Calculated properties

r2SCAN with HSE06 band edges run on TiSrO3 (Imma), Al(Ti) defect, growth conditions most conducive to defect formation (remark: By its imaginary polar vibration the perfect crystal would distort at 0 K, and these numbers are for the undistorted form) finished: formation energy in the -1 charge state with the Fermi level at the valence band maximum = 1.61 eV